Simulation summary

We ran LAK on r2SCAN geometries on an In atom (with a share of the trapped electrons; neighbours O at 2.09, 2.11, 2.18 and 2.39 Å; nearest metal In at 2.68 Å; 4.05 Å from the defect) at interstitial H (charge -1; as a hydroxyl; nearest metals Ga at 2.5 Å, Zn at 2.7 Å, In at 3.0 Å, In at 3.2 Å and Zn at 3.6 Å) in amorphous InGaZnO$_4$ (a-InGaZnO$_4$) (remark: such values missed their lab check, which had only other elements; a learned potential made the glass; metals trap two of the electrons, and in HSE06 such forms are almost never as stable as charge +1; includes a lasting rearrangement of the glass) and found that its nuclear quadrupole interaction constant C_Q(¹¹⁵In) is -306 MHz and its quadrupolar asymmetry parameter η$_Q$ is 0.73.

We ran LDA on N-doped tetragonal (P42/nmc) Hf$_{0.5}$Zr$_{0.5}$O$_2$ with N on 3.12% of anion sites and charge-compensating O vacancies on 1.56% of O sites (zero stress, one Hf$_{16}$Zr$_{16}$O$_{61}$N$_2$ special quasirandom structure (SQS)) (remark: the same calculation in r2SCAN+rVV10 missed its lab check) and found that its total energy relative to the ferroelectric orthorhombic phase (Pca21) is 16.1 meV per formula unit.

We ran transition-state theory with Eckart tunneling on PBE0-D3(BJ)//ωB97X-D3(BJ) on the protolysis reaction TiCl$_4$(g) + CH$_3$CH(CH$_3$)OH(g) → Ti(CH$_3$CH(CH$_3$)O)Cl$_3$(g) + HCl(g) (remark: the same calculation in ωB97M-V missed its lab check on rates) and found that its log₁₀ of the rate coefficient in cm³ molecule⁻¹ s⁻¹ at 100 °C in the high-pressure limit is -15.7, its log₁₀ of the rate coefficient in cm³ molecule⁻¹ s⁻¹ at 200 °C in the high-pressure limit is -15.5, its log₁₀ of the rate coefficient in cm³ molecule⁻¹ s⁻¹ at 300 °C in the high-pressure limit is -15.4 and its log₁₀ of the rate coefficient in cm³ molecule⁻¹ s⁻¹ at 400 °C in the high-pressure limit is -15.3.

When polar orthorhombic (Pca21) HfO2 with uncompensated vacancies on 3.12% of the O sites ((001) film at 0% biaxial strain, Hf32O62 cell, uniform polarization reversal through the tetragonal structure) is calculated with HSE06 on r2SCAN+rVV10 geometries, the calculated band gap (at the transition state) is 2.32 eV.